When C at the Σ5 (310)[001] symmetric tilt grain boundary in fcc Rh (one solute atom per 0.91 nm²) is calculated with RPBE (remark: only its sign in r2SCAN was checked against measurements), the Rice-Wang change in the work of separation per solute atom (negative if embrittling) (solute at its most stable site on either fracture surface) is -0.52 eV.